First-principles data

In experiments on ZrO2 (P21/c), the formation enthalpy is -261.5 kcal/mol (monoclinic, 298 K). Calculations on monoclinic ZrO₂ with LDA (remark: doubtful: it includes the strain energy of another functional's geometry) yield an enthalpy of formation of -3.88 eV/atom.